Simulation summary

With CCSD(T)//ωB97X-D3(BJ), we obtain for gaseous CH2NH2 (name: aminomethyl radical) an adiabatic ionization potential of 6.22 eV.

Calculations on gaseous NEt2 (name: diethylaminyl radical) with CCSD(T)//ωB97X-D3(BJ) (remark: not checked against measurements) yield an adiabatic ionization potential with rearrangement of the cation of 5.12 eV, a vertical electron affinity of 0.55 eV and a vertical detachment energy of the anion of 0.83 eV.